Calculated properties

m-ZrO2 (010) slab in vacuum (P21/c, 6 cation layers), 1 × 3 O removed and 1 × 2 N added per 27 Å² of each surface by HSE06 on r2SCAN+rVV10 geometries (remark: not checked against measurements; the k-mesh can miss a band edge) → EA (bulk band edge, mean of both faces) 3.62 eV
vacuum-separated HfO2 (111) slab containing 5 cation planes and constructed from the cubic structure (space group Fm-3m), at -1.5% biaxial strain, bare, held to its symmetry by one-shot HSE06 on r2SCAN+rVV10 orbitals and geometries (remark: not checked against measurements; keeps its phase only while its symmetry is held; the k-mesh can miss a band edge) → EA (bulk band edge, mean of both faces) 2.54 eV
a free-standing (211) film of 5 cation layers cut from antipolar orthorhombic (Pbca) Hf0.5Zr0.5O2, indexed on a 10.0 × 5.2 × 5.1 Å cell, Hf and Zr in alternate planes, with 4 H2O taken up on each face per 90 Å² cell by r2SCAN+rVV10 (remark: not checked against measurements; sensitive to the arrangement of H; the k-mesh can miss a band edge) → E_EA from the bulk CB edge on the high-vacuum-level side of the film 2.32 eV, depth of the bulk conduction band minimum below vacuum on the lower-vacuum-level side 1.95 eV